{"compound": "Nb2WMo", "system": "(110) film, about 9 Å thick, with Ta for the outermost Mo", "method": "MS0", "E_vac − E_F [eV]": 4.64}
{"compound": "TbCu₄In", "space_group": "F-43m, No. 216", "system": "point defect Ag_Cu, 1 in 16", "method": "GGA-PBEsol", "electronic density of states near the Fermi level (within about 0.4 eV) [states/eV per atom]": 1.144, "spin polarisation in the vicinity of the Fermi level [%]": -84.51, "net spin magnetic moment per cell [μ_B]": 24.01, "largest atomic spin magnetic moment [μ_B]": 5.879}
{"compound": "BaPt₂Zn₄", "system": "(100)-oriented slab, about 8 Å thick (on the ordered crystal's own axes)", "method": "GGA-PBEsol", "E_vac − E_F [eV]": 3.94}
{"compound": "La4Sc", "space_group": "I4/mmm", "system": "(101) surface, 10.7 Å film", "method": "r²SCAN", "electronic density of states near the Fermi level (within about 0.2 eV) [states/eV per atom]": 1.612}